First-principles data

* Ge3W4S11 [No. 147]: r2SCAN+rVV10, without spin-orbit coupling, at 300 K electron effective mass for density of states calculations 2.87 m0, valence-band DOS effective mass 3.37 m0
* Sc2NaPS2 [No. 164]: r2SCAN+rVV10, without spin-orbit coupling, at 300 K electron effective mass for density of states calculations 1.40 m0, valence-band DOS effective mass 1.15 m0
* GeSi2As3 [No. 36]: r2SCAN+rVV10, without spin-orbit coupling, at 300 K electron effective mass for density of states calculations 1.15 m0, valence-band DOS effective mass 0.38 m0
* Ta6HfTeO20 [No. 115]: a calculation of effective masses (r2SCAN on HSE06's structure, without spin-orbit coupling) electron effective mass for density of states calculations 0.86 m0, valence-band DOS effective mass 1.36 m0, mean hole effective mass mh* 1.41 m0, minimum CB to CB+1 separation ΔE_min around the CBM 1.88 eV, smallest principal value of the conduction-band effective mass tensor 0.48 m0, splitting between the spin-up and spin-down conduction band minima 0.00 eV